First-principles data

Q: What does PBEsol+DMFT give for YNb2B6 [P6/mmm]?
A: The theoretical band-gap energy is 0.0 eV.

Task: estimate the HSE06 result for AlAsO4 [F-43m].
Answer: theoretical band-gap energy 6.2 eV

Q: What does HSE06 give for BaGeAs$_2$O$_8$ [C2/m, #12]?
A: The theoretical band-gap energy is 5.1 eV.

Task: estimate the HISS+SOC result for Cu$_2$RhAl$_3$ [Cmmm, #65].
Answer: theoretical band-gap energy 0.0 eV

Task: estimate the PBEsol result for Al$_3$B$_3$P$_4$As$_2$ [P3m1, #156] (remark: doubtful: the gap is so narrow that the bands may be crossed or inverted).
Answer: theoretical band-gap energy 0.1 eV

Q: What does r2SCAN give for LaLuS$_2$ [R3m, #160]?
A: The theoretical band-gap energy is 0.0 eV.

Task: estimate the LDA result for Ba$_2$HfZrO$_6$ [P4/mmm, #123] ((001) plane strained biaxially by -1.6%).
Answer: theoretical band-gap energy 3.2 eV

Q: What does vdW-DF-C09 give for CuNiGe3O8 [Cm] (-2.25% biaxial strain in the (100) plane, other dimensions held)?
A: The theoretical band-gap energy is 0.0 eV.

Task: estimate the HSE06 result for Pd$_2$In [R3m, #160].
Answer: theoretical band-gap energy 0.0 eV

Q: What does PBEsol+D3(BJ) give for In2AlBAs4 [Amm2] (+2.25% biaxial strain in the (001) plane, other dimensions held)?
A: The theoretical band-gap energy is 0.0 eV.

Task: estimate the TPSSh result for PtS [P4$_2$/m, #84] (uniaxial [110] strain of -4.5%).
Answer: theoretical band-gap energy 0.8 eV
As measured, unstrained PtS (P42/mmc) has an optical gap of 0.8 eV (298 K).

Q: What does B3PW91 give for YHBr2 [P63/mmc] (-1.2% biaxial strain in the (0001) plane)?
A: The theoretical band-gap energy is 5.0 eV.

Q: What does r2SCAN+SOC give for Mg$_3$GeN [Pm$\bar{3}$m, #221]?
A: The theoretical band-gap energy is 0.0 eV.

Task: estimate the r2SCAN result for TiNi$_2$B$_2$ [I4/mmm, #139].
Answer: theoretical band-gap energy 0.0 eV

Q: What does HSE12s give for MoCu$_2$Ni [P4/mmm, #123] (at the lattice parameters of MoRu$_2$Ni)?
A: The theoretical band-gap energy is 0.0 eV.

Q: What does HSE06 give for NiRu$_3$Cu$_8$ [P$\bar{3}$m1, #164] (at the lattice parameters of Co$_3$NiCu$_8$)?
A: The theoretical band-gap energy is 0.0 eV.

Task: estimate the HISS result for ordered Sc$_{0.8}$Al$_{0.2}$N [Immm, #71].
Answer: theoretical band-gap energy 1.8 eV

Q: What does PBEsol give for Hg$_3$ZnSeTe$_3$ [Pm, #6]?
A: The theoretical band-gap energy is 0.0 eV.

Task: estimate the rVV10 result for Au$_2$N$_2$C$_2$SO [Pm, #6] ((001) plane strained biaxially by +1%).
Answer: theoretical band-gap energy 1.6 eV

Q: What does HSE06 give for GaSb [P42/mnm]?
A: The theoretical band-gap energy is 0.7 eV.
In the lab, GaSb (ZnS type, F-43m) shows a band gap of 0.7 eV (298 K).

Task: estimate the HSE12 result for YGa$_3$N$_4$ [I$\bar{4}$2m, #121].
Answer: theoretical band-gap energy 3.3 eV

Q: What does PBEsol+SOC give for TaFeCoSi [F$\bar{4}$3m, #216]?
A: The theoretical band-gap energy is 0.0 eV.

Q: What does HSE06 give for LaNiAl$_4$Ge$_2$ [R$\bar{3}$m, #166] ((0001) plane strained biaxially by -1%)?
A: The theoretical band-gap energy is 0.0 eV.

Q: What does HSE06 give for CdZn$_6$S$_7$ [R3m, #160] (under +1.8% shear between [11$\bar{2}$0] and [0001])?
A: The theoretical band-gap energy is 2.8 eV.